First-principles data

| crystal | space group | theory | lowest Γ-point optical phonon frequency from a machine-learned potential (negative if imaginary) [cm^-1] | highest Γ-point phonon frequency without LO-TO splitting (machine-learning potential) [cm^-1] | phonon ω_min over cell-doubling q (ML potential, < 0 if imaginary) [cm^-1] | largest imaginary phonon frequency from a machine-learning potential (given as negative, 0 if none) [cm^-1] | maximum phonon frequency (machine-learning potential) [cm^-1] |
|---|---|---|---|---|---|---|---|
| Li₄RhAu₆Ge₆ | Im3̄m | a learned potential, harmonic, on a structure that the potential relaxed and DFT didn't | -19 | 303 | 33 | -19 | 303 |